Calculated properties

CF4 adsorbed on W(110) by optB88-vdW//rev-vdW-DF2 (remark: the same calculation in rev-vdW-DF2 missed its lab check) → adsorbate binding energy (negative = attractive) -0.20 eV, formation energy taking HF(g), CH4(g) and H2(g) as reference states 2.25 eV
ordered Hf0.5Zr0.5O2 (No. 7), oxygen-site vacancy (V_{O}), polar orthorhombic phase, Hf and Zr in alternate (001) planes, charge -2, on the O site with 2 Hf at 2.13 to 2.25 Å and 2 Zr at 2.13 to 2.26 Å, atom: Zr with 6 O at 2.09 to 2.51 Å, 2.0 Å from the defect by HSE06 ΔSCF on r2SCAN geometries (remark: such values missed their lab check, which had only other elements; less sure, as charge may have moved towards the hole) → Zr 3d core-level binding energy shift from the defect-free crystal -3.02 eV
gas-phase dissociative electron attachment e⁻ + SiCpF → SiCp + F⁻ by r2SCAN-D4//ωB97X-D3(BJ) (remark: not checked against measurements) → thermochemical threshold E_th(0 K) 2.90 eV
an isolated pair of neutral Ru and Au atoms, lowest electronic state found, positive if the Au end is positive by scalar-relativistic r2SCAN → net electric dipole at a pair distance of 0.4 Å -0.22 D, net electric dipole at a pair distance of 0.45 Å -1.05 D, net electric dipole at a pair distance of 0.5 Å -3.39 D, net electric dipole at a pair distance of 0.6 Å -3.83 D, net electric dipole at a pair distance of 0.7 Å -1.66 D, net electric dipole at a pair distance of 0.8 Å -1.13 D
oxygen vacancy (V_O) in amorphous indium gallium zinc oxide with In:Ga:Zn = 2:1:2, 161-atom sample no. 2 by HISS + transition-state theory with r2SCAN prefactors (remark: a learned potential made the glass; not checked against measurements) → log10 D_eff [cm²/s] (T = 100 °C, E_F = CBM, trapping at q = 0) -26.2, log10 D_eff [cm²/s] (T = 200 °C, E_F = CBM, trapping at q = 0) -20.8, log10 D_eff [cm²/s] (T = 300 °C, E_F = CBM, trapping at q = 0) -17.3, log10 D_eff [cm²/s] (T = 400 °C, E_F = CBM, trapping at q = 0) -14.9
Mo_2 on H-terminated Si(100)-(2×1), one H per dimer atom, lowest form found, including any reaction with the surface by rev-vdW-DF2 (remark: the same calculation in r2SCAN+rVV10 missed its lab check; it reacts with the surface, and a lower structure may well be missing) → energy per atom above the bulk-metal reference 2.75 eV, average energy per atom needed to remove all atoms of the cluster from the surface to vacuum as free atoms 4.01 eV
CH3CHCHC(ads) → CH2CHCHC(ads) + H(ads) on Al-terminated RuAl(100) by optB88-vdW//rev-vdW-DF2 (remark: the same calculation in rev-vdW-DF2 missed its lab check; the barrier may be too low, as DFT didn't follow the whole path) → transition-state energy relative to the adsorbed reactant 1.26 eV
bare amorphous Al2O3, surface Al atom (bonded to 4 O, and to Cl of the adsorbate; 1.0 Å below the adsorbate-free surface's top heavy atom) beside reacted SiCl4 (split into Cl2Si (on O) and 2 × Cl (on Al)), coverage 0.90 per nm² by PBEsol ΔSCF on r2SCAN+rVV10 geometries (remark: its lab check passed, but had no case like this; one small patch, and a learned potential made the glass; its calibration, in a metal, may not carry over; other products may be lower) → Al 2p3/2 binding energy (referenced to the vacuum level of the adsorbate-free surface, calibrated to one measured line) 80.47 eV
rearranged, initially bare β-Si3N4(0001) with 2.0 N/nm² each replaced by 3 Cl, 1.50 nm² cell by rev-vdW-DF2//r2SCAN+rVV10 (remark: a rebuilt layer, which a real surface needn't reach) → vacuum level offset between the modified and unmodified surfaces (modified minus unmodified), referenced to the bulk-like region of the slab 0.31 eV
the gas-phase ligand exchange ScBr3 + Al(CH3)3 → Sc(CH3)Br2 + Al(CH3)2Br by ωB97M-V//ωB97X-D3(BJ) (remark: not checked against measurements) → Δ_rH(298 K) 40.8 kJ mol⁻¹, reaction Gibbs energy Δ_rG at 100 °C and 1 bar 30.5 kJ mol⁻¹, reaction Gibbs energy Δ_rG at 200 °C and 1 bar 27.4 kJ mol⁻¹, reaction Gibbs energy Δ_rG at 300 °C and 1 bar 24.3 kJ mol⁻¹, reaction Gibbs energy Δ_rG at 400 °C and 1 bar 21.2 kJ mol⁻¹
iridium (No. 225), [010] step on the (100) surface, unreconstructed, one layer high, from the vicinal (501) surface with terraces 9.6 Å wide, for the Ir atom with 9 neighbours within 3.25 Å by PBEsol → z − z_bulk (z along the outward normal of the vicinal surface) -0.03 Å, average relative bond-length change Δd/d_bulk -1.0 %, centre of the occupied d band (ε_d − E_F) -3.22 eV
gaseous ZrCl3(NEtMe) by PBE0-D3(BJ) → total dipole moment 3.89 D, E_HOMO -7.41 eV, calculated E_gap (HOMO-LUMO) 5.48 eV, zero-point vibrational energy 298.7 kJ mol⁻¹, S°_298 475 J/(mol K), harmonic vibrational frequency of the most intense IR band 411 cm-1